We ran optB88-vdW on InGa3Se2S2 (P3m1) and found that its mean electron mass is 0.11 m_e.

We ran GGA-PBEsol on Ni3TeO6 (R3) (remark: doubtful: the gap is so narrow that the bands may be inverted) and found that its mean electron mass is 0.46 m_e.

When Al4P3As (R3m) (+1.5% shear strain between [0001] and [11-20]) is calculated with PBE+D3(BJ) (remark: doubtful), the mean electron mass is 0.33 m_e.

When Ba3HfZr2O9 (Cmmm) is calculated with GGA-PBE, the mean electron mass is 0.47 m_e.

We ran GGA-PBEsol on a sheet of Sb4Se3Te3 and found that its mean electron mass is 0.11 m_e.

When SnZnS2 (P-6m2) is calculated with vdW-DF2, the mean electron mass is 0.27 m_e.

We ran PBE+D3(BJ) on Sr2PbSnF8 (P4mm) (in the Ba2PbSnF8 lattice) and found that its mean electron mass is 0.74 m_e.

We ran GGA-PBEsol on PbCaHf2O6 (Pmm2) and found that its mean electron mass is 0.69 m_e.